{"compound": "FeCo4Ni4", "space_group": "I4/mmm", "method": "DFT-PBEsol", "transverse elastic wave velocity in the polycrystal [km s⁻¹]": 3.447, "Debye temperature derived from elastic moduli [K]": 523.4}
{"compound": "Mg5STe3Se", "space_group": "Cm", "method": "PET-MAD-S 1.6 (machine-learned potential)", "transverse elastic wave velocity in the polycrystal [km s⁻¹]": 2.138, "Debye temperature derived from elastic moduli [K]": 230.6}
{"compound": "Ta2Nb2Ir5", "space_group": "Immm", "method": "MACE-MPA-0 (machine-learned potential)", "transverse elastic wave velocity in the polycrystal [km s⁻¹]": 2.474, "Debye temperature derived from elastic moduli [K]": 328.4}
{"compound": "FeNiMn12Pd2", "space_group": "Amm2", "method": "MACE-MPA-0 (machine-learned potential)", "transverse elastic wave velocity in the polycrystal [km s⁻¹]": 2.784, "Debye temperature derived from elastic moduli [K]": 403.5}
{"compound": "Ti8AgPdZn2", "space_group": "I4/mmm", "method": "DFT (r2SCAN)", "transverse elastic wave velocity in the polycrystal [km s⁻¹]": 3.115, "Debye temperature derived from elastic moduli [K]": 408.6}
{"compound": "LaLu2NiAl3Ge2", "space_group": "Amm2", "method": "PET-OMat-S (machine-learned potential)", "transverse elastic wave velocity in the polycrystal [km s⁻¹]": 2.763, "Debye temperature derived from elastic moduli [K]": 337.1}
{"compound": "HfZr5C3O2", "space_group": "Cm", "method": "DFT-PBEsol", "transverse elastic wave velocity in the polycrystal [km s⁻¹]": 3.883, "Debye temperature derived from elastic moduli [K]": 541.0}
{"compound": "Zn2SnGeAs4", "space_group": "I-4", "method": "PET-MAD-S 1.6 (machine-learned potential)", "transverse elastic wave velocity in the polycrystal [km s⁻¹]": 2.578, "Debye temperature derived from elastic moduli [K]": 295.8}